Crystal; Space group; Case; experiment; Functional; Remark; Surface energy [J/m²]
(11-20) PbS surface; P63/mmc; film thickness 10.2 Å; -; GGA-PBEsol; -; 0.5
(1 0 1) Cr3B2 surface; P4/mbm; film thickness 5.1 Å; -; SevenNet-l3i5 (machine-learned potential); -; 4.3
(1 1 0) YSc4Ir5 surface; P4/mmm; film thickness 9.1 Å; -; GGA-PBEsol; -; 2.0
Cu2ZnSiO4; C2/m; (010) surface, 5.6 Å film; -; SevenNet-0+D3(BJ) (machine-learned potential); -; 0.8
(1 0 0) PtNi2Cu5 surface; I4/mmm; film thickness 9.0 Å; -; BEEF-vdW; doubtful: it includes the strain energy of another functional's geometry; 1.7
(1 1 0) Ti2MoAu surface; Fm-3m; film thickness 8.9 Å; -; PET-OMAD-S (machine-learned potential); -; 2.0
Ni; Fm-3m; (111) surface, 6.0 Å film; Ni (Fm-3m): mean surface energy = 1.86 J/m² (in ultra high vacuum or helium); PET-OMat-S (machine-learned potential); -; 2.1
(1 1 0) Fr3FeF6 surface; Fm-3m; film thickness 10.1 Å; -; r2SCAN+rVV10; -; 0.4
(1 0 0) SrNiGa3 surface; I4mm; film thickness 10.7 Å; -; HSE; doubtful: it includes the strain energy of another functional's geometry; 1.0
HfTiNi2Si2; Pmn21; (100) surface, 7.4 Å film; -; TM; doubtful: it includes the strain energy of another functional's geometry; 3.0
(1 0 0) Sc2AgGa2 surface; P4/mbm; film thickness 10.1 Å; -; optB88-vdW; doubtful: it includes the strain energy of another functional's geometry; 1.6
(1 0 0) Ga5As2Sb3 surface; I-4m2; film thickness 8.4 Å; -; r²SCAN; -; 0.6
SrTa2O6; P-31m; (10-11) surface, 10.4 Å film; -; r2SCAN+rVV10; -; 0.9
(1 1 1) Sc2Ir6B surface; Fm-3m; film thickness 13.8 Å; -; PET-OMAD-S (machine-learned potential); -; 2.4
PdIn4; P4/nbm; (101) surface, 6.4 Å film; -; GGA-PBEsol; -; 0.7
SC16 GaAs; Pa-3; (001) surface, 6.9 Å film; GaAs (zinc-blende, F-43m): surface energy = 0.86 J/m² ((110) face); GGA-PBEsol; -; 0.4
(0 0 1) BaAsF surface; Cmcm; film thickness 8.7 Å; -; LDA; doubtful: it includes the strain energy of another functional's geometry; 0.5
(0 1 0) SnSi3CGe3 surface; Amm2; film thickness 20.6 Å; -; BEEF-vdW; doubtful: it includes the strain energy of another functional's geometry; 0.3
(1 1 0) RhSnTe surface; P21/c; film thickness 8.8 Å; -; r²SCAN; -; 1.1
(0 0 1) Cd2SSe surface; Pmmn; film thickness 7.8 Å; -; MS-PBEl; doubtful: it includes the strain energy of another functional's geometry; 0.4
(1 1 0) RhNi4Cu4 surface; I4/mmm; film thickness 10.7 Å; -; HSE; doubtful: it includes the strain energy of another functional's geometry; 0.6
(1 1 0) Cs2NaFeCl6 double perovskite surface; -; film thickness 10.9 Å; -; HSE; -; 0.2
(10-10) LaPd2Ga surface; P63/mmc; film thickness 11.4 Å; -; OFR2; doubtful: it includes the strain energy of another functional's geometry; 1.5
(0 1 0) HfW2RuO8 surface; Cmm2; film thickness 6.9 Å; -; HSE; doubtful: it includes the strain energy of another functional's geometry; 1.2